trigonal Ti$_3$Ru$_4$Ni$_2$Al$_3$ (space group #156) by PBEsol+SOC (remark: doubtful: it includes the strain energy of another functional's geometry) → energy relative to the P-3m1 order with 67% unlike pairs 4.809 meV/atom